First-principles data

formula  space group  method  wavenumber ν̃ of the most intense IR line [cm⁻¹]  intensity of the strongest infrared line [km/mol]  sum of IR intensities [km/mol]  highest polar LO phonon frequency [cm⁻¹]
Ba2Cu2F12Ni  P-1, no. 2  r2SCAN+U and HSE06  452  458  3721  574
Mg2ScO2(BO3)  Pbam  r2SCAN  1234  1375  7431  1352
AgRhS2  R-3m, no. 166  r2SCAN  363  88.4  106  381
Al2Ba3F12  Pnnm, no. 58  r2SCAN  590  698  4776  701
Ce2HLiO3  Immm, no. 71  r2SCAN+U and HSE06  187  1390  8227  1422
AgF7Ir  Pnma, no. 62  PBEsol+U  367  1128  4008  707
InLaO3  P6_3cm, no. 185  r2SCAN  277  2151  3732  633
GeO6Te2  P2_1/c, no. 14  r2SCAN  661  1388  6393  798